According to GGA-PBEsol, a neutral C interstitial in PtCu6 (I4/mmm) (35-atom cell, Pt-rich) has a formation energy of 1.92 eV.
At the r2SCAN meta-GGA level, neutral Ga_Rh (8-fold site) in CrGa3Rh4 (No. 166) (32-atom supercell, referenced to the pure elements) shows a formation energy of 2.13 eV.
At the SevenNet-0 (machine-learned potential) level, Co2MnSn3 (No. 65) shows a volume of 18.0 Å³/atom.
According to r2SCAN+SOC, neutral C_Si (site 1 of 2) in C3MoSiTi (No. 156) (48-atom supercell, referenced to the pure elements) (remark: doubtful: it includes the strain energy of another functional's geometry) has a formation energy of 5.12 eV.
At the HSEsol level, the (100) surface of MgMnSi (P4/nmm) (3.8 Å film) shows a density of states within about 0.2 eV of the Fermi level of 0.279 states/eV per atom and a spin polarisation near the Fermi level of 41.26 %.
According to PBEsol+DMFT, BaCrF6In (No. 156) has a largest lasting moment of a d shell in the paramagnet of 2.933 μB and a largest instantaneous moment of a d shell of 3.017 μB.
At the vdW-DF2 level, a (001)-oriented surface of BRh6Zn5 (No. 71) (12.2-Å-thick slab) (remark: doubtful: it includes the strain energy of another functional's geometry) shows a surface energy of 0.94 J/m2.
At the rVV10 level, Mo2SSeTe2 (No. 8) shows a formation energy of -0.47 eV/atom.
At the r2SCAN+D3(BJ) level, Ga2AlB5N8 (R3m) shows a mean electronic relative permittivity of 4.863 and a long-wavelength refractive index (mean over directions) of 2.205.
At the r2SCAN meta-GGA level, a (10-10)-oriented slab of MoTa2W9 (thickness ≈ 8 Å, indexed as {211} in the underlying cubic cell, Re substituted for the outermost W) shows a work function of 4.43 eV.
At the HSE06 hybrid DFT level, Be8S7O (Imm2) shows a mean distance from S to its 4 nearest neighbours of 2.094 Å.
According to GGA-PBEsol, a (110)-oriented slab of Al5CoCuPt (thickness ~8 Å, Ti replacing the outermost Al atoms) has a mean distance to the nearest neighbour of 2.534 Å, a height between the outermost atoms of 6.476 Å and a distance from a replaced site to the nearest atom of the rest of the film of 2.448 Å.